Simulation summary

[r2SCAN meta-GGA] TaSbO4 (Pnna), (010) facet, outermost layer half a plane of Sb, subsurface O, from the bulk band edges: electron affinity = 2.08 eV
[r2SCAN+rVV10] Ba2MgBiSb (Cmc21), self-trapped hole (STH) (remark: no self-trapped carrier was found): trapping energy = 0.00 eV
[r2SCAN meta-GGA] tetragonal SFMO (I4/m), (001) facet, outermost layer half a plane of Sr2O2, subsurface FeMoO4: tensile surface stress averaged over directions = 0.0 N/m
[DD-RSH-CAM] Ba8Al10O5(BO3)12 (P-1), substitutional K impurity at the Ba site (K_{Ba}), Wyckoff position 2i (0.28, 0.45, 0.86) (remark: further charges may be stable): transition level above valence band (0/-1) = 2.93 eV, transition level below conduction band (0/-1) = 5.71 eV
[HSE06 hybrid DFT] HfZrO4 (HZO) (Pc), complex formed by a substitutional Ga impurity at the Hf site and a substitutional Si impurity at the Hf site (Ga_{Hf}–Si_{Hf}), ordered alloy structure: transition level above valence band (0/-1) = 1.14 eV, transition level below conduction band (0/-1) = 4.45 eV
[r2SCAN with HSE06 band edges] Ba2Hf3O8 (C2/m), K on Ba's site: emission width at 300 K (electron capture at charge 0) = 0.72 eV
[HSE06 hybrid DFT] monoclinic HfO2 (P21/c), Ca on Hf's site next to W on Hf's site (remark: the host may rearrange around Ca_Hf–W_Hf(+3)): net spin moment (charge +3) = 1 μB
[r2SCAN meta-GGA] CuAl5S8 thiospinel, (100) facet, outermost layer half a plane of Cu, subsurface 2 S: mean surface energy = 0.44 J/m², mean tensile surface stress averaged over directions = 1.1 N/m
[r2SCAN with HSE06 band edges] Sr2NF (strontium nitride fluoride) (Fd-3m), N monovacancy (V_{N}): emission width at 300 K (hole capture at charge +1) = 0.42 eV
[r2SCAN with HSE06 band edges] KNaSmTaO5 (P4/nmm), N on O's site, site 2c at 0.25 0.25 0.96 (remark: 4f levels left out): transition level above valence band (0/-1) = 1.86 eV, transition level below conduction band (0/-1) = 3.21 eV
[r2SCAN+rVV10] Tl2Cu2Hf3Se8 (C2/m), (100) facet, outermost layer Se, subsurface Tl: outer atoms move out from slab middle (Se) = -0.38 Å
[r2SCAN meta-GGA] MgHfPt6 (P4/mmm), (112) facet, outermost layer MgHfPt6, subsurface MgHfPt6: tensile surface stress averaged over directions = 2.7 N/m
[r2SCAN meta-GGA] Ti3B4 (Immm), (101) facet, outermost layer Ti, subsurface B and B and, on the other side, outermost layer B, subsurface Ti and B: mean surface energy = 3.94 J/m², mean tensile surface stress averaged over directions = 3.3 N/m
[r2SCAN+rVV10 with HSE06 band edges] WMoSe4 (Cmm2), substitutional Eu impurity at the W site (Eu_{W}): zero phonon line (electron capture at charge -1) = 0.78 eV, relaxation energy (electron capture at charge -1) = 0.03 eV, emission peak if radiative (electron capture at charge -1) = 0.74 eV, emission width at 300 K (electron capture at charge -1) = 0.10 eV
[r2SCAN+U] GdV0.625Ti0.375O3 (Pnma), random alloy: energy of formation = -3.36 eV per atom
[r2SCAN meta-GGA] Ba6Ge5N2 (Pmmn), (010) facet, outermost layer Ge, subsurface Ba: tensile surface stress averaged over directions = 0.4 N/m